{"formula": "gaseous NbMe3⁻", "case": "quartet, anion of: trimethylniobium", "xc": "ωB97M-V//ωB97X-D3(BJ)", "remark": "the doublet is spin-contaminated, so the true gap may differ much", "doublet-state electronic energy with respect to the quartet state [eV]": 0.35}
{"formula": "gaseous TiH2⁻", "case": "quartet, anion of: titanium dihydride", "xc": "PBE0-D3(BJ)//ωB97X-D3(BJ)", "remark": "the doublet is spin-contaminated, so the true gap may differ much; a ground state's spin is unsure", "doublet-state electronic energy with respect to the quartet state [eV]": 0.13}
{"formula": "gaseous Ni(O)H", "case": "name: hydridooxonickel", "xc": "ωB97M-V//ωB97X-D3(BJ)", "remark": "a ground state's spin is unsure", "doublet-state electronic energy with respect to the quartet state [eV]": 0.15}
{"formula": "gaseous Co(tmeda)", "case": "name: (tetramethylethylenediamine)cobalt", "xc": "B2GP-PLYP-D3(BJ)//ωB97X-D3(BJ)", "remark": "the doublet is spin-contaminated, so the true gap may differ much; a ground state's spin is unsure; an electronic state is unsure", "doublet-state electronic energy with respect to the quartet state [eV]": -0.25}
{"formula": "gaseous RuS2⁻", "case": "quartet, anion of: ruthenium disulfide", "xc": "r²SCAN-D4//ωB97X-D3(BJ)", "remark": "a ground state's spin is unsure", "doublet-state electronic energy with respect to the quartet state [eV]": 0.19}
{"formula": "gaseous Mo(Me-amd)2⁺", "case": "quartet, cation of: bis(N,N'-dimethylacetamidinato)molybdenum", "xc": "r²SCAN-D4//ωB97X-D3(BJ)", "remark": "the doublet is spin-contaminated, so the true gap may differ much", "doublet-state electronic energy with respect to the quartet state [eV]": 0.34}
{"formula": "gaseous WOI", "case": "name: iodooxotungsten", "xc": "B2GP-PLYP-D3(BJ)//ωB97X-D3(BJ)", "remark": "the doublet is spin-contaminated, so the true gap may differ much", "doublet-state electronic energy with respect to the quartet state [eV]": 0.49}
{"formula": "gaseous WS2⁻", "case": "quartet, anion of: tungsten disulfide", "xc": "PBE0-D3(BJ)//ωB97X-D3(BJ)", "remark": "the doublet is spin-contaminated, so the true gap may differ much", "doublet-state electronic energy with respect to the quartet state [eV]": 0.37}
{"formula": "gaseous W(O)Me", "case": "name: methyloxotungsten", "xc": "B2GP-PLYP-D3(BJ)//ωB97X-D3(BJ)", "remark": "the doublet is spin-contaminated, so the true gap may differ much", "doublet-state electronic energy with respect to the quartet state [eV]": 0.17}
{"formula": "gaseous Ir(acac)⁻", "case": "quartet, anion of: (acetylacetonato)iridium", "xc": "PBE0-D3(BJ)//ωB97X-D3(BJ)", "remark": "a ground state's spin is unsure", "doublet-state electronic energy with respect to the quartet state [eV]": 0.05}
{"formula": "gaseous TaH2Cl⁻", "case": "quartet, anion of: chlorodihydridotantalum", "xc": "PBE0-D3(BJ)//ωB97X-D3(BJ)", "remark": "a ground state's spin is unsure", "doublet-state electronic energy with respect to the quartet state [eV]": 0.30}
{"formula": "gaseous Fe(C2H4)(CO)3⁺", "case": "quartet, cation of: tricarbonyl(ethylene)iron", "xc": "B2GP-PLYP-D3(BJ)//ωB97X-D3(BJ)", "remark": "a ground state's spin is unsure", "doublet-state electronic energy with respect to the quartet state [eV]": -0.11}